{"compound": "Rb3GaP2O8", "space_group": "C2/m", "method": "MGGAC", "remark": "doubtful", "orientationally averaged effective hole mass (harmonic average) [m_e]": 2.282}
{"compound": "Ca2C3", "space_group": "C2/m", "method": "r2SCAN+SOC", "orientationally averaged effective hole mass (harmonic average) [m_e]": 0.892}
{"compound": "BiSbIn2O6", "space_group": "Pmn21", "method": "r2SCAN", "remark": "doubtful", "orientationally averaged effective hole mass (harmonic average) [m_e]": 3.471}
{"compound": "ScCu2AlO4", "space_group": "P-3m1", "method": "PBEsol", "remark": "doubtful", "orientationally averaged effective hole mass (harmonic average) [m_e]": 1.077}
{"compound": "LuSnSbTe4", "space_group": "R3m", "method": "rVV10", "orientationally averaged effective hole mass (harmonic average) [m_e]": 0.511}
{"compound": "BaSrLuAsO6", "space_group": "F-43m", "method": "BLYP", "remark": "doubtful", "orientationally averaged effective hole mass (harmonic average) [m_e]": 1.564}
{"compound": "BAl3P3As", "space_group": "P3m1", "method": "r2SCAN+D3(BJ)", "orientationally averaged effective hole mass (harmonic average) [m_e]": 0.354}
{"compound": "CuAgZnSiS4", "space_group": "I-4", "method": "LDA", "remark": "doubtful", "orientationally averaged effective hole mass (harmonic average) [m_e]": 0.453}